First-principles data

α-cristobalite SiO₂(101) with 4.9 single Si-OH groups per nm², reaction O-InMe2* + NH3 → O-InMe(NH2)* + CH4 (co-reactant's ligand exchange; following O-H* + InMe3 → O-InMe2* + CH4; the grafted In is bonded to one O and one OH of the surface), 1.63 nm² surface cell
functional: transition-state theory on RPBE//r2SCAN+rVV10
remark: r2SCAN+rVV10 missed its lab check on barriers
log10 of the rate of crossing the barrier in s⁻¹ (from the gas at 1 Torr, per free site, 100 °C): -7.1
log10 of the rate of crossing the barrier in s⁻¹ (from the gas at 1 Torr, per free site, 200 °C): -5.1
log10 of the rate of crossing the barrier in s⁻¹ (from the gas at 1 Torr, per free site, 300 °C): -3.8
log10 of the rate of crossing the barrier in s⁻¹ (from the gas at 1 Torr, per free site, 400 °C): -2.9
log10 of the rate constant of crossing the barrier in s⁻¹ (from the adsorbed state, 100 °C): -4.2
log10 of the rate constant of crossing the barrier in s⁻¹ (from the adsorbed state, 200 °C): -0.9

α-Al2O3 [R-3c], Hf on Al's site, charge -1, atom: Al with 3 O at 1.81 Å, 2.7 Å from the defect
functional: HSE06 ΔSCF on r2SCAN geometries
remark: such values missed their lab check, which had only other elements
core-level Al 2p binding-energy shift (relative to the perfect crystal): -1.93 eV

InGaZnO₄ [P2/m, No. 10], Se-for-O substitution, Ga and Zn ordered in rows, charge 0, on the O site with 1 Ga at 1.94 Å and 3 In at 2.21 to 2.23 Å, atom: Ga with 4 O at 1.90 to 1.93 Å and 1 Se at 2.30 Å, 2.3 Å from the defect
functional: r²SCAN
Bader charge of Ga (ground state): 1.80 e
change in the Bader charge of Ga (from the perfect crystal): -0.13 e

gaseous BBr, name: boron monobromide
functional: binary-encounter-Bethe (BEB) theory on Hartree-Fock orbitals with an ωB97M-V threshold
remark: not checked against measurements
total electron-impact ionization cross section at 70 eV: 5.88 Å²
total electron-impact ionization cross section at 100 eV: 5.50 Å²
total electron-impact ionization cross section at 200 eV: 4.11 Å²
total electron-impact ionization cross section at 500 eV: 2.30 Å²
total electron-impact ionization cross section at 1000 eV: 1.37 Å²

wurtzite ZnO, As-for-O substitution, defect charge -1, conc. 1E20 cm-3, w/o free-carrier scattering, directional avg.
functional: r2SCAN + T-matrix and Boltzmann transport
remark: this method missed its lab check on dopants that give free carriers; the defect's scattering is probably a little low
lattice thermal conductivity at 300 K (with only the defect's force-constant change): 32.0 W/(m K)

the gas-phase dissociative electron attachment e⁻ + GaMeI → GaI + CH3⁻
functional: ωB97M-V//ωB97X-D3(BJ)
remark: not checked against measurements
thermochemical threshold energy at 0 K: 0.86 eV

interstitial H near the interface of amorphous Al2O3 on amorphous InGa3Zn2O8, 3.0 Å into the amorphous InGa3Zn2O8 from interface 2, bonded to 1 O at charge +1, bonded to 1 Ga + 1 In at charge -1
functional: HSE06
remark: one site in one model; shallow levels aren't counted; its depth differs with its charge
stable charge across the gap of amorphous InGa3Zn2O8: 1 e

gas-phase ion-pair formation e⁻ + CuCp(OH2) → CuCp⁻ + H2O⁺ + e⁻
functional: r2SCAN-D4//ωB97X-D3(BJ)
remark: not checked against measurements; a structure keeps a stray imaginary mode
thermochemical threshold energy at 0 K: 12.33 eV

antiphase boundary on (0 0 1) with displacement vector 1/2[1 -1 0] in L12 Al3Sc
functional: r²SCAN
remark: not checked against measurements
antiphase boundary energy: 0.372 J/m²

rutile SnO2 [P42/mnm], Ru on Sn's site, in its lowest form at each charge
functional: HSE06
remark: the supercell may bias an open shell's anisotropy; not checked against measurements
transition level above the valence band top at a hydrostatic volume change of -1.5% (+1/0): 1.388 eV
transition level above the valence band top at a hydrostatic volume change of +1.5% (+1/0): 1.361 eV
transition level above the valence band top at -2% biaxial strain in the (001) plane (+1/0): 1.364 eV
transition level above the valence band top at +2% biaxial strain in the (001) plane (+1/0): 1.416 eV
transition level above the valence band top at -1% strain under uniaxial stress along [100] (+1/0): 1.374 eV
transition level above the valence band top at +1% strain under uniaxial stress along [100] (+1/0): 1.378 eV

reaction Ru(tmm)(CO)3* → Ru(CH2C(CH)CH2)(CO)3* + H* on Al-terminated RuAl(100) precovered with 1.9 tmm per nm², 1.61 nm² cell, tmm: trimethylenemethane
functional: harmonic transition-state theory on r2SCAN+rVV10//rev-vdW-DF2
remark: the same calculation in rev-vdW-DF2 missed its lab check on clean surfaces' barriers; may be too fast, as any rise to the separated fragments isn't counted
log10 of the forward rate constant in s⁻¹ (200 °C): 2.0
log10 of the forward rate constant in s⁻¹ (300 °C): 3.9
log10 of the forward rate constant in s⁻¹ (400 °C): 5.3

the transition state of the gas-phase reaction CH3CH2OH + Si(OCH3)(OSiH3)3 → Si(OH)(OSiH3)3 + CH3CH2OCH3, singlet path; second reactant: a molecular model of a methoxy group; surface modeled: silica
functional: ωB97X-D3(BJ)
H-O distance (breaking bond): 1.01 Å
H-O Mayer bond order (breaking bond): 0.83
C-O distance (breaking bond): 2.11 Å
C-O Mayer bond order (breaking bond): 0.36
H-O distance (forming bond): 1.50 Å
H-O Mayer bond order (forming bond): 0.16

SiH3(NMe2) adsorbed on bare Cu2O(111), coverage 0.81 per nm², reacted: split into SiC2H8N (on Cu and O) and H (on Cu), 1 Si-H bond opened
functional: rev-vdW-DF2//r2SCAN+rVV10
remark: not checked against measurements; other products may be lower
reactive adsorption energy from the gas (negative if exothermic): -2.42 eV

AlN in the flat-layer P6_3/mmc-type hexagonal structure (planarity imposed), 25% of cation sites occupied by Lu, fully relaxed, single Al₃₆Lu₁₂N₄₈ SQS
functional: HSE06 on r2SCAN+rVV10 geometries
remark: not checked against measurements
energy relative to the wurtzite phase: 195.3 meV per formula unit

gas-phase reaction Zn(iBu)Cl → ZnCl + iBu
functional: PBE0-D3(BJ)
Zn-C distance to the leaving ligand in the reactant: 1.929 Å
total Wiberg-Mayer bond order to the leaving ligand: 0.65
relaxed force constant of the bond that breaks: 222 N/m
Bader charge on the leaving ligand in the reactant: -0.29 e
electronic dissociation energy to unrelaxed fragments: 330 kJ/mol

gas-phase elimination of atomic chlorine from AlCl₂⁺ yielding AlCl⁺
functional: ωB97M-V//ωB97X-D3(BJ)
remark: not checked against measurements
dissociation energy at 0 K: 4.40 eV

gas-phase dissociation ZrCl3(NEt2) → ZrCl2(NEt2) + Cl
functional: r2SCAN-D4//ωB97X-D3(BJ)
remark: not checked against measurements
bond dissociation energy at 0 K: 5.04 eV

gaseous Co(iPrCp)2
functional: PBE0-D3(BJ)
remark: a ground state's spin is unsure
shortest Co-C distance (centre to ligand): 2.072 Å
longest Co-C distance (centre to ligand): 2.134 Å
intrinsic atomic orbital charge on the central Co: 0.92 e
Bader charge on the central Co: 0.74 e

dissociation of aqueous [TaF₃(OH)₂(H₂O)] into H⁺ and [TaOF₃(OH)(H₂O)]⁻
functional: ωB97M-V/C-PCM//B3LYP-D4 with no outer waters and a literature proton hydration energy
remark: the same calculation in ωB97M-V/SMD missed its lab check
pKa at 25 °C: -1.6

parallel bilayer of SnS2 on H-MoTe2 in AbA CaB stacking, stacking sequence read from the bottom up, capital letters denote anions, lattice-matched by strain
functional: optB86b-vdW
remark: not checked against measurements; rough, as the gap is nearly or fully closed
valence band maximum relative to the vacuum above: -5.334 eV
conduction band minimum relative to the vacuum above: -5.326 eV

crystalline InGaZnO₄ (R3m) at a substitutional Si doping level of 1.4×10²¹/cm³ (Ga-site fraction 11.1%), Ga/Zn layer-ordered crystal, periodic neutral dopants, pristine r2SCAN cell, no SOC
functional: TASK on r2SCAN geometries
remark: the same calculation in HSE06 missed its lab check
calculated change in the band gap on doping (between the host-like band edges): -0.020 eV

N vacancy near the interface of Si₃N₄ on polar GaN surfaces, 3.3 Å into GaN from interface 2, N-polarity (000-1) face of GaN touching Si₃N₄, 4 bonds to Ga
functional: TASK
remark: one site in one model; the same calculation in HSE06 missed its lab check
transition level above valence band of GaN (+3/+1): 0.13 eV
transition level above valence band of GaN (+1/0): 2.47 eV
transition level above valence band of GaN (0/-1): 2.53 eV

gaseous Si(SiCl3), name: (trichlorosilyl)silicon
functional: B2GP-PLYP-D3(BJ)//ωB97X-D3(BJ)
remark: not checked against measurements
vertical ionization energy: 7.73 eV
adiabatic ionization energy (the cation is rearranged): 7.33 eV
vertical electron affinity: 1.21 eV
adiabatic electron affinity: 2.41 eV
anion vertical detachment energy: 2.76 eV

CsCl-type LuPd [Pm-3m, No. 221]
functional: r²SCAN
remark: not checked against measurements
share of the projected density of states at the Fermi level (Lu s orbitals): 9 %
share of the projected density of states at the Fermi level (Lu p orbitals): 4 %
share of the projected density of states at the Fermi level (Lu d orbitals): 55 %
share of the projected density of states at the Fermi level (Pd s orbitals): 5 %
share of the projected density of states at the Fermi level (Pd p orbitals): 7 %
share of the projected density of states at the Fermi level (Pd d orbitals): 19 %